DFT results

orthorhombic CH8BN (space group Pnma) was studied in r2SCAN+rVV10, where its effective electron mass in the b direction equals 0.72 mₑ, its me* along a equals 0.77 mₑ and its me*[001] equals 1.0 mₑ.
Within r²SCAN, hexagonal WFe2 (space group P6_3/mmc) is found to have a CIE 1976 lightness of 82, an a* of -1, a CIE b* of 2 and a C* (CIELAB color) of 2.